formula  space group  case  functional  result
tetragonal magnesium boron nitride (Mg₃BN₃)  P4/mmm, no. 123  uniaxial [001] strain of +1.2%  PBEsol  energy relative to the unstrained cell 1.141 meV/atom; uniaxial stress, positive in tension 2.980 GPa
tetragonal AlIn₄P₅  I4̄m2, no. 119  -  HSE06  formation energy -0.40 eV/atom
cubic CHfZr₃  Pm3̄m, no. 221  -  MACE-MPA-0 (machine-learned potential)  formation energy -0.23 eV/atom
monoclinic Mg₃O₄Zn  C2/m, no. 12  under 3 GPa pressure  HSE06  theoretical band gap 5.27 eV